Simulation summary

Crystal & Case & Functional & Remark & ⁷¹Ga NMR quadrupolar coupling parameter C_Q [MHz] \\
\hline
amorphous Ga-Zn oxide (Ga:Zn = 5:1) & Ga atom (bonded to 4 O; 2.50 Å from the defect) at interstitial H (charge +1; as a hydroxyl; nearest metals Ga at 2.3 Å, Ga at 2.3 Å, Ga at 2.5 Å, Ga at 3.3 Å and Ga at 3.3 Å) & HSE06 on r²SCAN geometries & such values missed their lab check; a learned potential made the glass & 17.7 \\
amorphous In-Ga oxide (In:Ga = 1:5) & Ga atom (bonded to 4 O; 3.39 Å from the defect) at an O vacancy holding two H (charge 0; as two H on metals; the missing O was bonded to 3 Ga; nearest metals Ga at 1.9 Å, Ga at 2.0 Å, Ga at 2.1 Å, Ga at 3.7 Å and Ga at 3.9 Å) & LAK on r²SCAN geometries & such values missed their lab check; a learned potential made the glass & 19.6 \\